{"compound": "initially bare 4H-SiC(11-20), after adsorbing 7.5 F per nm²", "system": "removal of one surface atom as SiF4(g), 1.07 nm² cell", "method": "rev-vdW-DF2//r2SCAN+rVV10", "remark": "not checked against measurements; an upper bound", "removal energy (at the easiest site found, with any ligands taken from the surface) [eV]": 2.51}
{"compound": "amorphous SiO2 with a surface OH concentration of 4.1 × 10¹⁴ cm⁻²", "system": "etch step (*O)2Si(OH)2 + HF(g) + HF(g) → (*O)2SiF(OH) + HF(g) + H2O(g) (HF replacing OH, with a second HF as the proton's relay), one Si at the site coordinated before the step to O at 1.60, 1.63, 1.64 and 1.64 Å, 1.45 nm² simulation cell", "method": "r2SCAN+rVV10", "remark": "this method missed its lab check on barriers; a higher saddle may lie on the way; one patch of a glass that a learned potential made; one site of one small amorphous model; the surface is metastable, as it has a lower form", "activation barrier (from the adsorbed state) [eV]": 0.71, "transition-state energy (relative to the separated reactants) [eV]": -0.62, "reverse barrier (from the adsorbed products) [eV]": 0.51, "overall barrier (largest rise from any state to a later one, desorption included) [eV]": 1.10}
{"compound": "WF6 adsorbed at the bare (100) facet of TiC", "system": "non-dissociative adsorption, θ = 0.82 nm⁻²", "method": "r2SCAN+rVV10", "remark": "at best metastable, as a reacted form is lower in r2SCAN+rVV10", "shortest bond from adsorbate F to surface Ti [Å]": 2.06, "shortest bond from adsorbate W to surface C [Å]": 2.03, "largest change in W-F bond length on adsorption [Å]": 0.187}
{"compound": "sinoite (Si2N2O)", "system": "point defect Cr_Si, charge -1, spin 3/2, about C1 symmetry, nucleus: Si with 1 O at 1.62 Å and 3 N at 1.66 to 1.74 Å, 3.02 Å from the atom with the most spin", "method": "r2SCAN on HSE06 geometries", "remark": "the isotropic part lacks core polarization", "isotropic ²⁹Si hyperfine coupling a [MHz]": -7.82, "axial ²⁹Si hyperfine coupling b (A∥ = a + 2b) [MHz]": -0.59}
{"compound": "gas-phase protolysis Pt(CH3)3Cp + HCl → Pt(CH3)3Cl + CpH", "method": "PW6B95-D3(BJ) on a saddle from the learned potential OrbMol-v2", "remark": "not checked against measurements; DFT didn't confirm this saddle", "transition-state electronic energy relative to the separated reactants (singlet path) [kJ/mol]": 45.3}
{"compound": "fluorinated monoclinic HfO2(-111) surface (18.3 F/nm²)", "system": "surface Hf atom (bonded to 4 O and 4 F; 2.4 Å below the adsorbate-free surface's top heavy atom; one of 3 alike) beside intact adsorbed Ta(NMe2)5, adsorbed at an areal density of 0.76/nm²", "method": "r2SCAN ΔSCF on r2SCAN+rVV10 geometries", "remark": "its lab check passed, but had no case like this; the surface is metastable, as it has a lower form; its calibration, in a metal, may not carry over; a bond of the surface opens; less sure, as electrons probably drifted into a level that the hole pulls down; less sure for a transition metal in a compound", "core-level Hf 4f7/2 binding energy (from the vacuum level of the adsorbate-free surface, calibrated to one measured line) [eV]": 24.53}
{"compound": "gas-phase reaction of Pt(CH3)2(CO) with GeH4 giving the oxidative-addition product PtH(GeH3)(CH3)2(CO)", "method": "r2SCAN-D4//ωB97X-D3(BJ)", "remark": "the same calculation in ωB97M-V missed its lab check on transition metals' reaction enthalpies; a species has a lower, rearranged form; the bond is only partly broken in the product", "reaction enthalpy at 298 K [kJ/mol]": -76.5}
{"compound": "ZnSe (F-43m) at a substitutional Br doping level of 6.9×10²⁰ cm⁻³ (Se-site dopant fraction x = 3.12%)", "system": "periodically repeated neutral dopants, lattice constants fixed at the undoped r2SCAN values, no SOC", "method": "HSE06 on r2SCAN geometries", "remark": "this method missed its lab check; the sampled k-points may miss some valleys", "Fermi level above the valence band edge [eV]": 3.516, "rise of the absorption edge [eV]": 1.266, "optical effective mass of the electrons [m_e]": 0.369, "unscreened plasma energy [eV]": 1.60}
{"compound": "TiSi2", "space_group": "No. 63", "system": "point defect Zn_Ti", "method": "r2SCAN", "Bader charge of Zn [e]": 0.44, "magnetic moment of Zn [μB]": 0, "relaxation volume [Å³]": 4.5, "shortest Zn-Si distance [Å]": 2.44, "shortest Zn-Ti distance [Å]": 3.11}
{"compound": "polar Pca2₁ phase of ZrO2 with 3.12 cat.% Zn and compensating vacancies on 1.56% of O sites", "system": "(001) film, εxx = εyy = +2%, single SQS cell (Zr31ZnO63)", "method": "r2SCAN+rVV10", "remark": "not checked against measurements", "mean static permittivity (at fixed strain)": 27.3, "static permittivity normal to the film (at fixed strain)": 29.4, "mean optical permittivity": 4.99, "static permittivity along the long axis a (at fixed strain)": 22.0, "static permittivity along b (at fixed strain)": 30.6, "static permittivity along the polar axis c (at fixed strain)": 29.4}
{"compound": "AbbA BccB-to-AbbA CaaC sliding path of the Se-Ga-Ga-S-S-Ga-Ga-Se (bottom to top) Ga2SSe bilayer of GaSe-type layers", "system": "bottom-up stacking notation, uppercase anions", "method": "LDA", "remark": "not checked against measurements", "lattice constant (fixed at the lone layer's) [Å]": 3.620, "change in the electrostatic potential step (vacuum above minus below) [mV]": 30.6, "switchable 2D polarization (half the magnitude of the change in the vertical dipole per area) [pC/m]": 0.135, "sliding barrier [meV per unit cell]": 15.75, "sliding barrier per area [meV/Å²]": 1.388, "peak interlayer shear stress [MPa]": 341}
{"compound": "otherwise H-terminated Si(001)-(2×1)", "system": "reaction Ga(CH3)2* + H* → GaCH3* + CH4(g) (elimination from an adsorbed fragment; the group's CH3 leaves with the other site's H, and its Ga atom bonds to that site) at the two atoms of one dimer (Si-Ga(CH3)2 and Si-H), simulation box cross-sectional area: 2.36 nm2", "method": "transition-state theory on HSE06-D3(BJ)//r2SCAN+rVV10 with a CCSD(T) cluster correction", "remark": "not checked against measurements", "log10 of the rate constant of crossing the barrier in s⁻¹ (400 °C)": -3.9, "log10 of the rate constant of crossing the barrier in s⁻¹ (600 °C)": -0.1, "log10 of the rate constant of crossing the barrier in s⁻¹ (800 °C)": 2.3, "log10 of the rate constant of crossing the barrier in s⁻¹ (1000 °C)": 4.0}
{"compound": "Zr(NEtMe)4 adsorbed on bare Si0.5Ge0.5(100), with buckled dimers (p(2×2))", "system": "non-dissociative adsorption, θ = 0.41 nm⁻²", "method": "r2SCAN+rVV10", "remark": "partly dissociated, with a bond stretched by over 18%; one random arrangement of the alloy", "deformation energy of the surface [eV]": 0.87, "deformation energy of the adsorbate [eV]": 3.09, "interaction energy of the deformed adsorbate and surface [eV]": -7.87, "nonlocal dispersion term of the adsorption energy [eV]": -1.01}
{"compound": "V_N–O pair near the Si3N4/Al0.25Ga0.75N heterointerface on the polar faces", "system": "Al0.25Ga0.75N side of interface 1 with Si3N4 (Al0.25Ga0.75N(0001), metal polarity), distance 1.4 Å", "method": "r2SCAN", "remark": "one site in one model; not checked against measurements", "binding energy (positive if bound) relative to a free O atom (charge +1 before and after) [eV]": 8.11, "binding energy (positive if bound) relative to a free O atom (Fermi level at the VBM of Al0.25Ga0.75N) [eV]": 7.93, "binding energy (positive if bound) relative to a free O atom (Fermi level at mid-gap of Al0.25Ga0.75N) [eV]": 8.11, "binding energy (positive if bound) relative to a free O atom (Fermi level at the CBM of Al0.25Ga0.75N) [eV]": 7.81}
{"compound": "amorphous In-Zn oxide (In:Zn = 2:1)", "system": "In atom (bonded to 6 O; 3.49 Å from the defect) at interstitial H (charge -1; as a hydroxyl; nearest metals Zn at 2.2 Å, In at 2.3 Å, In at 2.4 Å, In at 2.6 Å and Zn at 2.7 Å)", "method": "HSE06 on r2SCAN geometries", "remark": "such values missed their lab check, which had only other elements; a learned potential made the glass; it may ionize in a larger cell; metals trap two of the electrons, and in HSE06 such forms are almost never as stable as charge +1; includes a lasting rearrangement of the glass", "quadrupole coupling C_Q of ¹¹⁵In [MHz]": 157}
{"compound": "bare (0001)-oriented cobalt surface", "system": "C atom (bonded to H, 2 C and Mg; one of 3 alike) of intact adsorbed MgCp2, adsorbed at an areal density of 1.19/nm²", "method": "RPBE ΔSCF on r2SCAN+rVV10 geometries", "remark": "not checked against measurements; partly dissociated, with a bond stretched by over 18%; at best metastable, as a reacted form is lower", "core-level C 1s binding-energy shift (relative to C bonded to H, 2 C and Mg in gaseous MgCp2, after adding the adsorbate-free surface's work function) [eV]": -0.78}